According to HSE06-D3(BJ)//r2SCAN+rVV10, the reaction Si2Cl6(g) → Si2Cl5* + Cl* (dissociative adsorption) at two bonded surface atoms (bare Si and bare Si) on (110)-oriented Si with an otherwise H-saturated surface (simulation cell of area 1.25 nm²) (remark: its k-points omit Γ, so the gap may be too wide) has a calculated pre-reaction bandgap of the thin slab with surface states included of 1.40 eV, an ε_HOMO of the starting slab relative to the vacuum level of -5.37 eV, a pre-reaction slab LUMO (vs. vacuum) of -3.97 eV, a calculated energy gap of the thin slab including surface states at the reaction's saddle point of 2.06 eV and a calculated HOMO–LUMO gap of the thin slab with adsorbed reaction products (including surface states) of 2.50 eV.
According to HSE06-D3(BJ)//r2SCAN+rVV10, the etch step (*N)3Si(NH2) + H2O(g) → (*N)3Si(OH) + NH3(g) (H2O replacing NH2) on a-Si3N4 surface model with 4.3 NH2 sites and 4.3 NH sites per nm² (reacting Si initially has N nearest neighbors at 1.73, 1.73, 1.79 and 1.79 Å and loses its bond to the one at 1.73 Å, 1.16 nm² cell) (remark: its edge-sharing tetrahedra may be unusually reactive; one patch of a glass that a learned potential made; one site of one small amorphous model; the surface is metastable, as it has a lower form) has a calculated HOMO–LUMO gap of the thin slab after the step (including surface states, any gaseous product removed) of 4.43 eV, a slab HOMO energy vs. vacuum after reaction, with any gas-phase product removed of -5.32 eV and an E_LUMO − E_vac of the slab (after the step, any gaseous product desorbed) of -0.88 eV.
According to HSE06-D3(BJ)//r2SCAN+rVV10, the reaction BCl3 → BCl2* + Cl* (dissociative adsorption) on bare (0001) face of low quartz (SiO2) terminated by siloxane groups (simulation cell of area 1.44 nm²) (remark: may be largely strain; one edge is a state of the slab's back) has a calculated HOMO–LUMO gap of the thin slab with adsorbed reaction products (including surface states) of 6.51 eV.
According to HSE06-D3(BJ)//r2SCAN+rVV10, the etch step F2(g) → F (on a further Ge) + F (on the site's own Ge), with none of the surface's bonds parted (the first reaction of F2 near the Ge-Ge back bond of (*Ge)2GeF2; once the site has reacted with 1 HF) on (2×1)-reconstructed Ge(100) surface with each dimer atom capped by a single H (in-plane cell area of 1.28 nm²) (remark: its electronic state is in doubt; its k-points omit Γ, so the gap may be too wide) has a calculated HOMO–LUMO gap of the thin slab with the reaction products adsorbed, including surface states of 0.29 eV.